| Formula | Space group | Theory | Magnetic moment [μB/atom] |
|---|---|---|---|
| Pt₇Mn | Cmmm | r²SCAN+SOC | 0.64 |